(111) face of silicon with Br at a coverage of 0.9 nm⁻² substituting for H in an original termination of one H per outermost atom, recoil ejection of Br from the surface, one trajectory with 4.775 eV imparted along the outward normal to the topmost atom, Br, held to the surface by 1 Br-Si bond, 1.15 nm² surface cell at 0 K | r2SCAN molecular dynamics | potential energy change ΔV at 16.19 fs along the trajectory 0.79 eV | potential energy change ΔV at 33.79 fs along the trajectory 1.75 eV | potential energy change ΔV at 55.79 fs along the trajectory 2.73 eV | potential energy change ΔV at 82.19 fs along the trajectory 3.56 eV | potential energy change ΔV at 115.19 fs along the trajectory 3.86 eV